At the DFT-HSE06 level, the (010) surface of Ga3NPAs in Imm2 (7.4 Å film) shows an electron affinity of 4.26 eV.
At the HISS level, the (100) facet of cesium gold manganese bromide (Cs₂AuMnBr₆) in I4/mmm, tetragonal (7.7 Å film) shows an electron affinity of 5.45 eV.